Mg1 Pb4 S5 (Immm)
functional: PBEsol
lattice constant a: 4.034 Å
lattice constant b: 5.826 Å
lattice constant c: 20.58 Å
density: 6.960 g/cm³
mean distance to the nearest neighbour: 2.803 Å
mean distance from S to its 6 nearest neighbours: 2.896 Å

Hf3 Pt1 S3 Se5 (P3m1), +2% biaxial strain in the (0001) plane
functional: HISS+SOC
calculated smallest direct gap: 1.853 eV

Bi1 In2 P1 (P$\bar{4}$m2)
functional: r2SCAN
bulk modulus: 47 GPa

TiVCr4 (F-43m)
functional: LDA
formation energy: -0.04 eV per atom